{"formula": "AlN", "case": "defect pair of Zr substituting for Al and Mg substituting for Al, charge +1, spin 1/2, about Cs symmetry, nucleus: N with 3 Al at 1.91 Å and 1 Mg at 2.18 Å, with the most spin", "xc": "r2SCAN on HSE06 geometries", "remark": "in a test radical the isotropic part was over 25% off the all-electron value", "isotropic hyperfine parameter A_iso of ¹⁴N [MHz]": 30.7, "axial part b of the ¹⁴N hyperfine interaction (A∥ = a_iso + 2b) [MHz]": 26.3}
{"formula": "h-BN", "sg": "P63/mmc", "case": "N on B's site, at the measured lattice, charge +1, spin 1/2, about D3h symmetry, nucleus: N with 1 N at 1.38 Å and 2 B at 1.48 Å, 1.38 Å from the atom with the most spin, mean of 3 alike", "xc": "PBEsol on HSE06 geometries", "isotropic hyperfine parameter A_iso of ¹⁴N [MHz]": -0.59, "axial part b of the ¹⁴N hyperfine interaction (A∥ = a_iso + 2b) [MHz]": 6.25, "quadrupolar coupling constant CQ for nitrogen-14 [MHz]": 5.16, "net unpaired spin inside the atomic Voronoi polyhedron [electrons]": 0.110}
{"formula": "GaN", "case": "Re substituting for Ga, charge +3, spin 1/2, about Cs symmetry, nucleus: N with 1 Re at 1.86 Å and 3 Ga at 2.06 to 2.14 Å, 1.86 Å from the atom with the most spin", "xc": "PBEsol on HSE06 geometries", "isotropic hyperfine parameter A_iso of ¹⁴N [MHz]": -1.31, "axial part b of the ¹⁴N hyperfine interaction (A∥ = a_iso + 2b) [MHz]": 2.36, "net unpaired spin inside the atomic Voronoi polyhedron [electrons]": 0.046}